Computed values

Crystal, Space group, Case, Method, Remark, Result
Sr2CaIn2As4, C2/m, -, PBEsol, -, volume 26.4 Å³ per atom
Zr₂TiPdTe₈, -, freestanding sheet, HSE06, -, electron affinity 4.63 eV
CdSnZn2Te4, C2/m, "(100) surface, 20.5 Å film", HSE06, -, calculated band gap 0.00 eV
RhPt₄, -, "(110)-oriented film, approximately 9 Å thick, {210} in cubic notation", PBEsol+SOC, -, density of states within about 0.2 eV of the Fermi level 1.617 states/eV per atom
Mn3Ga4, R-3m, "(10-11) surface, 7.1 Å film", PBEsol, -, density of states within about 0.2 eV of the Fermi level 0.536 states/eV per atom; spin polarisation near the Fermi level -27.62 %; largest spin moment on one atom 3.357 μB
La₃RhAl₃Sn₂, P31m, "In substitutional on Sn (InSn), 1-in-6 replacement", PBEsol, -, density of states within about 0.4 eV of the Fermi level 0.515 states/eV per atom
Ba2Nb5O9, P4/mmm, "W substituting for Nb (5-fold site), 1 in 10", HSE06, doubtful, density of states within about 0.4 eV of the Fermi level 0.129 states/eV per atom
TiTaAl, P63/mmc, "(10-10) surface, 11.8 Å film", HSE06, -, work function 3.92 eV
Pb₃CdSeTe₃, Cm, -, PBEsol, doubtful, hole mass (harmonic mean over directions) 0.184 m_e
LaY3Ag4O4, I4mm, -, PBEsol, -, formation energy -2.07 eV per atom
LiO₂Cl, P4₂/ncm, "freestanding sheet, number of layers: 1", PBEsol+D3(BJ), -, electron affinity 0.63 eV
CuHfP₂, P4/nmm, "(101) surface, 9.9 Å thick layer", r²SCAN, -, density of states within about 0.2 eV of the Fermi level 0.400 states/eV per atom
Mg2SiO4, Cmc21, "Co substituting for Mg (6-fold site), 8.33% Co", SOGGA11, -, net spin moment of the cell 2.999 μB; largest spin moment on one atom 2.552 μB
Ga₂B₅P₆Sb, R3m, "neutral missing B atom (VB) (site 5 of 5), 42-atom host supercell", r²SCAN, -, largest shift of a host atom 1.717 Å
ordered In₀.₂Ga₀.₈Sb, I4̄, "(100) surface, 19.6 Å thick layer", LDA, -, electron affinity 4.16 eV
In₃Te, Pnma, "(001) surface, 9.7 Å thick layer", OFR2, doubtful, density of states within about 0.2 eV of the Fermi level 0.410 states/eV per atom